Calculated properties

r2SCAN gives cubic Sc<sub>2</sub>AgSn in Fm-3m an electronic mean free path at T = 300 K of 2.288 nm.
r2SCAN gives orthorhombic Ta<sub>2</sub>AuAl in Cmm2 (same cell size and shape as Ta<sub>2</sub>AuZn) an electronic mean free path at T = 300 K of 7.656 nm.
r2SCAN gives cubic Ti<sub>2</sub>NbPd in Fm-3m an electronic mean free path at T = 300 K of 2.652 nm.
PBEsol gives cubic ZnCd<sub>2</sub> in Fm-3m (same cell size and shape as ZnSn<sub>2</sub>) an electronic mean free path at T = 300 K of 7.692 nm.
r2SCAN predicts that cubic MgY<sub>3</sub>C in Pm-3m (remark: doubtful) has an electronic mean free path at T = 300 K of 1.369 nm.
r2SCAN predicts that C15 Laves phase BaPd<sub>2</sub> in Fd-3m (remark: doubtful) has an electronic mean free path at T = 300 K of 23.00 nm.
r2SCAN gives Ba2NiGe in R3m (remark: doubtful) an electronic mean free path at T = 300 K of 7.193 nm.
r2SCAN gives cubic NbVW<sub>2</sub> in F-43m an electronic mean free path at T = 300 K of 9.075 nm.
r2SCAN predicts that hexagonal TaInS<sub>2</sub> in P-6m2 has an electronic mean free path at T = 300 K of 6.012 nm.
PBEsol predicts that HfGe in Fm-3m has an electronic mean free path at T = 300 K of 10.47 nm.
PBEsol predicts that molybdenum has an electronic mean free path at T = 300 K of 12.78 nm.
PBEsol predicts that cubic Cu<sub>2</sub>In in Fd-3m has an electronic mean free path at T = 300 K of 18.69 nm.